DFT results

Crystal & System & Functional & Remark & Initial-state N 1s core-level binding energy shift relative to the pristine crystal for an atom 0.2 Å from the defect center [eV] & Initial-state N 1s core-level binding energy shift relative to the pristine crystal for an atom 3.0 Å from the defect center [eV] & Initial-state N 1s ΔBE referenced to the defect-free host (1 atom, distance to defect center 3.1 Å, algebraic minimum over 2 nonequivalent sites at that distance) [eV] & Average initial-state N 1s core-level shift (CLS, binding-energy scale) from pristine bulk for 2 atoms in the shell 3.1 Å from the defect center, higher in value of the shell's 2 environments [eV] & N 1s binding-energy shift from the defect-free crystal in the initial-state approximation (average of 3 atoms 3.4 Å from the defect center) [eV] & Initial-state N 1s core-level binding energy shift relative to the pristine crystal for an atom 4.3 Å from the defect center [eV] \\
\hline
wurtzite gallium nitride & In$_\text{Ga}$-Ga$_\text{i}$ associate, charge state +3 & r2SCAN meta-GGA & such values missed their lab check & 1.87 & 1.60 & 1.59 & 1.88 & 0.85 & 1.78 \\